Crystal	Space group	Functional	ΔE(VB1–VB2) [eV]
orthorhombic ZnRbBr3	Cmc2_1	r²SCAN+rVV10	0.00
tetragonal Bi2AcO4Br	P4/mmm	r²SCAN	0.33
triclinic C15H10N4	P-1	r²SCAN+rVV10	0.19
monoclinic NbSr2TlO6	P2_1/c	r²SCAN	0.00